Calculated properties

[r2SCAN meta-GGA] Fe2Co2Al in R-3m: formation energy of the most stable exchange antisite pair = 0.35 eV
[r²SCAN+rVV10] tetragonal NaIn2AsSe2 in I-4m2: formation energy of the most stable exchange antisite pair = 1.33 eV
[r2SCAN meta-GGA] hafnon (hafnium orthosilicate): formation energy of the most stable exchange antisite pair = 8.00 eV
[r²SCAN+rVV10] tetragonal GaZrSe in P4/nmm: formation energy of the most stable exchange antisite pair = 3.28 eV